With r2SCAN+rVV10 shifted to the HSE06 gap, we obtain for monoclinic C₁₄H₁₉NO₂ (P2₁) a refractive index at 589 nm (along b) of 1.64, a refractive index at 589 nm (at 5° from a) of 1.64 and a refractive index at 589 nm (nearly perpendicular to the ab plane) of 1.82.
With r2SCAN+rVV10 shifted to the HSE06 gap, we obtain for Rb3LiCu2Cl8 (C2/m) a refractive index at 589 nm (at 33° from c) of 1.79, a refractive index at 589 nm (at 27° from a) of 1.92 and a refractive index at 589 nm (along b) of 2.38.
With r2SCAN+U shifted to the HSE06 gap, we obtain for orthorhombic KZnFeF₆ (Imma) a refractive index at 589 nm (along a) of 1.47, a refractive index at 589 nm (along b) of 1.45 and a refractive index at 589 nm (along c) of 1.46.
Calculations on orthorhombic CsIn₃O₅ (Pnma) with r2SCAN shifted to the HSE06 gap yield a refractive index at 589 nm (along a) of 1.97, a refractive index at 589 nm (along b) of 2.02 and a refractive index at 589 nm (along c) of 2.00.
With r2SCAN shifted to the HSE06 gap, we obtain for weberite-type La₃TaO₇ a refractive index at 589 nm (along a) of 2.08, a refractive index at 589 nm (along b) of 2.08 and a refractive index at 589 nm (along c) of 2.05.
Calculations on Li2HoBiS4 (P2/m) with r2SCAN shifted to the HSE06 gap yield a refractive index at 589 nm (at 10° from a) of 2.77, a refractive index at 589 nm (along b) of 2.93 and a refractive index at 589 nm (nearly perpendicular to the ab plane) of 2.94.
Calculations on CoBrF (C2/m) with r2SCAN+U+rVV10 shifted to the HSE06 gap yield a refractive index at 589 nm (at 5° from a) of 1.88, a refractive index at 589 nm (nearly perpendicular to the ab plane) of 1.90 and a refractive index at 589 nm (along b) of 1.91.
Calculations on monoclinic SrVN₂ (P2₁/c) with r2SCAN shifted to the HSE06 gap yield a refractive index at 589 nm (along c) of 1.74, a refractive index at 589 nm (perpendicular to the bc plane) of 3.12 and a refractive index at 589 nm (along b) of 3.83.
With r2SCAN shifted to the HSE06 gap, we obtain for RaSr2MgSi2O8 (P-3m1) a refractive index at 589 nm (across c) of 1.76 and a refractive index at 589 nm (along c) of 1.79.
With r2SCAN+rVV10 shifted to the HSE06 gap, we obtain for triclinic C₁₆H₁₄N₂O₄S (P1̄) a refractive index at 589 nm (at 4° from a) of 1.55, a refractive index at 589 nm (nearly perpendicular to the ab plane) of 1.94 and a refractive index at 589 nm (nearly perpendicular to the ac plane) of 1.97.
With r2SCAN shifted to the HSE06 gap, we obtain for monoclinic BaYInO₄ (P2₁/c) a refractive index at 589 nm (perpendicular to the ab plane) of 1.98, a refractive index at 589 nm (along b) of 1.99 and a refractive index at 589 nm (along a) of 2.01.
With r2SCAN+U shifted to the HSE06 gap, we obtain for rhombohedral BaCe(CO₃)₂F (R3̄m) a refractive index at 589 nm (across c) of 1.73 and a refractive index at 589 nm (along c) of 1.60. As measured, BaCe(CO3)2F (R-3m) has a refractive index of 1.77 (huanghoite, at 589 nm, in the basal plane, natural mineral, Ce about half of the rare earths) and a refractive index of 1.602 (huanghoite, at 589 nm, along c, natural mineral, mixed rare earths).
Calculations on orthorhombic K₄ZnBi₂ (C222₁) with r2SCAN+rVV10 shifted to the HSE06 gap yield a refractive index at 589 nm (along a) of 3.07, a refractive index at 589 nm (along b) of 2.86 and a refractive index at 589 nm (along c) of 4.81.
Calculations on orthorhombic LaCoB₃O₇ (Cmme) with r2SCAN+U shifted to the HSE06 gap yield a refractive index at 589 nm (along a) of 1.88, a refractive index at 589 nm (along b) of 1.87 and a refractive index at 589 nm (along c) of 1.89.
With r2SCAN shifted to the HSE06 gap, we obtain for LiTlPdO4 (Imma) a refractive index at 589 nm (along a) of 2.60, a refractive index at 589 nm (along b) of 2.42 and a refractive index at 589 nm (along c) of 2.45.
Calculations on trigonal KAlCr₂O₈ (P3̄m1) with r2SCAN shifted to the HSE06 gap yield a refractive index at 589 nm (across c) of 2.08 and a refractive index at 589 nm (along c) of 2.10.
Calculations on triclinic Fe₂GeO₅ (P1̄) with r2SCAN+U shifted to the HSE06 gap yield a refractive index at 589 nm (nearly perpendicular to the ac plane) of 2.11, a refractive index at 589 nm (at 34° from c) of 2.14 and a refractive index at 589 nm (at 34° from a) of 2.21.
With r2SCAN+rVV10 shifted to the HSE06 gap, we obtain for orthorhombic Cs₂LiAgSe₂ (Ibam) a refractive index at 589 nm (along a) of 2.41, a refractive index at 589 nm (along b) of 2.33 and a refractive index at 589 nm (along c) of 2.41.
With r2SCAN shifted to the HSE06 gap, we obtain for rhombohedral Sr₂Ca(BO₃)₂ (R3̄m) a refractive index at 589 nm (across c) of 1.75 and a refractive index at 589 nm (along c) of 1.69.
With r2SCAN+rVV10 shifted to the HSE06 gap, we obtain for orthorhombic SrCaMgBi₂ (Cmc2₁) a refractive index at 589 nm (along a) of 4.55, a refractive index at 589 nm (along b) of 4.61 and a refractive index at 589 nm (along c) of 4.14.
With r2SCAN+rVV10 shifted to the HSE06 gap, we obtain for tetragonal Al₂Se₂S (I4₁md) a refractive index at 589 nm (across c) of 2.23 and a refractive index at 589 nm (along c) of 2.24.
Calculations on Na2TlBiCl6 (R3) with r2SCAN shifted to the HSE06 gap+SOC yield a refractive index at 589 nm (across c) of 2.01 and a refractive index at 589 nm (along c) of 2.00.
With r2SCAN shifted to the HSE06 gap, we obtain for Li3CuZr2S6 (C2/m) a refractive index at 589 nm (nearly perpendicular to the ab plane) of 2.82, a refractive index at 589 nm (along b) of 4.20 and a refractive index at 589 nm (at 4° from a) of 4.26.
Calculations on rhombohedral FrAuH₂ (R3̄m) with r2SCAN+rVV10 shifted to the HSE06 gap yield a refractive index at 589 nm (across c) of 2.06 and a refractive index at 589 nm (along c) of 2.10.